{"compound": "LaAu2Si2", "space_group": "I4/mmm", "experiment": "a = 4.337, c = 10.18 Å (ThCr2Si2 type, X-ray powder diffraction)", "method": "DFT (PBE)", "D_calc [g/cm3]": 9.883, "average distance from each atom to its closest neighbor [Å]": 2.650, "unit-cell edge length a [Å]": 4.382, "cell length c [Å]": 10.31, "mean bond length between the Au site and its 4 nearest neighbours [Å]": 2.596}
{"compound": "hexagonal TiNbS4", "space_group": "P-6m2", "method": "PBE+D3(BJ)", "D_calc [g/cm3]": 4.035, "average distance from each atom to its closest neighbor [Å]": 2.446, "unit-cell edge length a [Å]": 3.304, "cell length c [Å]": 11.71, "mean bond length between the Nb site and its 6 nearest neighbours [Å]": 2.466}
{"compound": "Cu3Pb", "space_group": "P-6m2", "method": "DFT (PBEsol)", "D_calc [g/cm3]": 9.665, "average distance from each atom to its closest neighbor [Å]": 2.512, "unit-cell edge length a [Å]": 3.660, "cell length c [Å]": 5.892, "mean bond length between the Pb site and its 12 nearest neighbours [Å]": 3.075}
{"compound": "Sn5C4Ge", "space_group": "P3m1", "method": "rev-vdW-DF2", "D_calc [g/cm3]": 6.456, "average distance from each atom to its closest neighbor [Å]": 2.251, "unit-cell edge length a [Å]": 3.657, "cell length c [Å]": 15.86, "first-shell ⟨d⟩ at the Sn site [Å]": 2.223}